First-principles data

## Ta2HfSi6 (C222)
PET-OMAD-S (machine-learned potential) results
volume: 15 Å³ per atom

## Al2InTlBr8 (P-1)
rev-vdW-DF2 results
volume: 30 Å³ per atom